Calculated properties

According to DFT-r2SCAN, Zr₄NiIrGe₂Si₂ (Cm) has a formation energy of -0.97 eV/atom.

At the AM05 level, HfZrMoN₂ (Cm) (remark: doubtful: it includes the strain energy of another functional's geometry) shows a formation energy of -1.33 eV/atom.

According to GAM, Pb₃Hg₅Te₈ (P3m1) (remark: doubtful: it includes the strain energy of another functional's geometry) has a formation energy of -0.07 eV/atom.

At the DFT-HSE06 level, ordered MnAl₁.₅Ga₁.₅ (C222) (remark: doubtful: it includes the strain energy of another functional's geometry) shows a formation energy of 0.02 eV/atom.

According to rSCAN, Ca₂PdH₄ (I4/mmm) (remark: doubtful: it includes the strain energy of another functional's geometry) has a formation energy of -0.64 eV/atom.

At the DFT (LDA) level, CsBe₄As₃ (P4/mmm) shows a formation energy of -0.28 eV/atom.

According to DFT-HSE06, Sr3Ag2Zn2Sb4 (P-3m1) (remark: doubtful: it includes the strain energy of another functional's geometry) has a formation energy of -0.73 eV/atom.

According to DFT-r2SCAN, InCoGaF₆ (C2) has a formation energy of -2.42 eV/atom.

At the BLYP level, Pb₃SSeTe (Imm2) shows a formation energy of -0.62 eV/atom.

At the RPA@PBEsol level, VNiCoGa (F4̄3m) (remark: doubtful: it includes the strain energy of another functional's geometry) shows a formation energy of -0.28 eV/atom.

According to rev-vdW-DF2, PtSeS (P2/m) (67% unlike-species pairs, P2/m ordering) has a formation energy of -0.41 eV/atom.

According to DFT-r2SCAN, ordered Li₀.₅Na₀.₅PbCl₃ (R3) (38% unlike-species pairs, R3 ordering) has a formation energy of -1.62 eV/atom.

At the DFT-PBEsol level, CsSnI₂Br perovskite (P4/mmm) shows a formation energy of -1.20 eV/atom.

According to vdW-DF-cx, Ba2Cu2BiSbF2 (P4mm) (remark: doubtful: it includes the strain energy of another functional's geometry) has a formation energy of -1.74 eV/atom.

At the DFT-r2SCAN level, Hf₂NbGe₂ (P4/mbm) shows a formation energy of -0.75 eV/atom.

According to LAK, SbB₃P₃As (Cm) (remark: doubtful: it includes the strain energy of another functional's geometry) has a formation energy of 0.18 eV/atom.

According to DFT (LDA), HfVNi₄ (Pmmn) has a formation energy of -0.34 eV/atom.

At the DFT (LDA) level, Y₃ScGeBiTe₂ (Pm) (remark: doubtful: it includes the strain energy of another functional's geometry) shows a formation energy of -1.18 eV/atom.

At the rev-vdW-DF2 level, SbGaSe₂Te (Cm) shows a formation energy of -0.25 eV/atom.

According to DFT-PBEsol, Sc₅BSn₃ (P6₃/mcm) has a formation energy of -0.69 eV/atom.

At the DFT-PBEsol level, Ag3Cd2PO6 (C2/m) shows a formation energy of -0.98 eV/atom.

According to DFT (LDA), ZrPd4Au4 (I4/mmm) (remark: doubtful: it includes the strain energy of another functional's geometry) has a formation energy of -0.39 eV/atom.

At the SevenNet-l3i5 (machine-learned potential) level, HfFeZn₄ (F4̄3m) shows a formation energy of -0.10 eV/atom.

According to TM, Ti3VC2P2 (P-3m1) (remark: doubtful: it includes the strain energy of another functional's geometry) has a formation energy of -1.03 eV/atom.